Computed values

1. hcp Co in P6₃/mmc, +3.6% isotropic strain within the (0001) plane: PBEsol unit-cell edge length a 2.543 angstrom, unit-cell parameter c 3.882 angstrom, mass per unit volume 9.003 g cm⁻³, mean NN distance 2.434 angstrom, shortest Co–neighbor distance in the first coordination shell 2.434 angstrom, maximum first-shell bond length around cobalt 2.543 angstrom; vs observed: unstrained Co (α, hcp, P63/mmc): a = 2.5, c = 4.05 Å (phase stable below 450 C), density = 8.9 g/cm³ (293 K)
2. monoclinic MoPt₅ intermetallic in Cm, +3% isotropic strain within the (001) plane: LDA unit-cell edge length a 10.57 angstrom, length of lattice vector b 2.835 angstrom, unit-cell parameter c 6.267 angstrom, mass per unit volume 19.70 g cm⁻³, mean NN distance 2.668 angstrom, shortest Mo–neighbor distance in the first coordination shell 2.616 angstrom
3. Mn2HgTe3 in I-4m2, spins ferromagnetic: PBEsol unit-cell edge length a 4.496 angstrom, unit-cell parameter c 18.74 angstrom, mass per unit volume 6.078 g cm⁻³, mean NN distance 2.713 angstrom
4. orthorhombic ordered Zn₀.₅Hg₀.₅Se₀.₅Te₀.₅ in Pmm2: PBE unit-cell edge length a 4.354 angstrom, length of lattice vector b 4.406 angstrom, unit-cell parameter c 6.247 angstrom, mass per unit volume 6.547 g cm⁻³, mean NN distance 2.620 angstrom
5. monoclinic CoGeNiSi in Pm: PBEsol unit-cell edge length a 5.246 angstrom, length of lattice vector b 3.204 angstrom, unit-cell parameter c 5.837 angstrom, mass per unit volume 7.391 g cm⁻³, mean NN distance 2.282 angstrom, conventional-cell β 90.24 °
6. monoclinic Au₅Cu₃Sn₈ intermetallic in C2/m: r2SCAN unit-cell edge length a 13.01 angstrom, length of lattice vector b 4.293 angstrom, unit-cell parameter c 13.02 angstrom, mass per unit volume 10.37 g cm⁻³, mean NN distance 2.698 angstrom, conventional-cell β 110.7 °
7. CdZnSSe in P3m1, +1% biaxial strain in the (0001) plane: PBE unit-cell edge length a 4.126 angstrom, unit-cell parameter c 6.775 angstrom, mass per unit volume 4.802 g cm⁻³, mean NN distance 2.493 angstrom, shortest Zn–neighbor distance in the first coordination shell 2.471 angstrom, maximum first-shell bond length around zinc 2.476 angstrom
8. trigonal C₅Si in P3m1, +0.75% isotropic strain within the (0001) plane: PBEsol unit-cell edge length a 2.735 angstrom, unit-cell parameter c 6.743 angstrom, mass per unit volume 3.349 g cm⁻³, mean NN distance 1.588 angstrom, shortest C–neighbor distance in the first coordination shell 1.527 angstrom, maximum first-shell bond length around carbon 1.661 angstrom
9. monoclinic S₂Se₄Sn₂V in Cm, +1.5% isotropic strain within the (001) plane: PBE+D3(BJ) unit-cell edge length a 19.87 angstrom, length of lattice vector b 3.696 angstrom, unit-cell parameter c 5.567 angstrom, mass per unit volume 5.429 g cm⁻³, mean NN distance 2.555 angstrom, shortest V–neighbor distance in the first coordination shell 2.367 angstrom
10. tetragonal strontium niobium titanium oxide (Sr₂NbTiO₆) in P4/mmm: PBEsol unit-cell edge length a 3.959 angstrom, unit-cell parameter c 7.919 angstrom, mass per unit volume 5.512 g cm⁻³, mean NN distance 2.121 angstrom, shortest O–neighbor distance in the first coordination shell 1.964 angstrom, maximum first-shell bond length around oxygen 1.996 angstrom
11. monoclinic In₃SSeTe in Cm, +2% isotropic strain within the (100) plane: PBE+D3(BJ) unit-cell edge length a 20.42 angstrom, length of lattice vector b 4.162 angstrom, unit-cell parameter c 10.06 angstrom, mass per unit volume 5.109 g cm⁻³, mean NN distance 2.650 angstrom, shortest S–neighbor distance in the first coordination shell 2.540 angstrom
12. orthorhombic cobalt manganese nickel sulfide (CoMnNiS₄) in Imma: PBE unit-cell edge length a 6.625 angstrom, length of lattice vector b 6.785 angstrom, unit-cell parameter c 9.474 angstrom, mass per unit volume 4.692 g cm⁻³, mean NN distance 2.210 angstrom